Calculated properties

Au(C) in 4H-SiC (No. 186) (4H, hex. C site, net charge +1, 1E+20 defects/cc, excl. free-carrier scattering) was studied in PBEsol (partly with r2SCAN force constants) + T-matrix and Boltzmann transport (remark: the same calculation in r2SCAN missed its lab check on dopants that give free carriers; the defect's scattering is probably a little low; from a small supercell, whose images affect the defect strongly), where its lattice thermal conductivity at 300 K (perpendicular to c) equals 83.8 W/(m K) and its lattice thermal conductivity at 300 K (along c) equals 77.7 W/(m K).